Simulation summary

Formula  Symmetry  System  Theory  Remark  Result
Pd5Se  C2/m  (010) surface, 8.7 Å film  DFT (LDA)  -  D(E) averaged from about 0.2 eV below to about 0.2 eV above EF 0.967 states/eV per atom
intermetallic Mn3Ga2Al  Cmmm, #65  neutral missing Mn atom (VMn) (next to 2 Al, 6 Ga and 4 Mn), 36-atom supercell  hybrid DFT (HSE06)  -  D(E) averaged from about 0.4 eV below to about 0.4 eV above EF 0.340 states/eV per atom; DOS spin polarization near EF -31.12 %; net spin magnetisation per cell 59.48 μ_B; max. atomic spin moment ms 3.951 μ_B
CaPt4Au8  C2/m  Ag substituting for Au (next to 6 Au and 4 Pt), 1 in 16  r2SCAN+SOC  -  D(E) averaged from about 0.4 eV below to about 0.4 eV above EF 0.453 states/eV per atom
Sr2Mg4InGe3 (strontium magnesium indium germanide)  P-4m2, #115  neutral Mg-on-Ge antisite (MgGe) (4-fold site), supercell size: 30 atoms, reference: pure elements  hybrid DFT (HSE06)  doubtful: it includes the strain energy of another functional's geometry  formation enthalpy 0.48 eV
Mo3B4 (molybdenum boride)  Immm, #71  -  rev-vdW-DF2  doubtful: it includes the strain energy of another functional's geometry  formation energy per atom -0.42 eV per atom
(100) intermetallic PdAuAg4 surface  C2/m, #12  8.5 Å thick film  AM05  -  D(E) averaged from about 0.2 eV below to about 0.2 eV above EF 0.298 states/eV per atom
Ba3TaNbTiO9  P3m1, #156  -  SevenNet-l3i5 (machine-learned potential)  -  formation energy per atom -2.93 eV per atom
HgSnBi2  R-3m  (11-20) surface, 6.6 Å film  PET-OMat-S (machine-learned potential)  -  surface energy 0.33 J/m^2